As1 Br1 Mg2 (I4̄2d) | r²SCAN | atomic volume: 28.4 A^3/atom
Cu2GaAlTe4 (I-4) | r²SCAN+rVV10 | atomic volume: 27.0 A^3/atom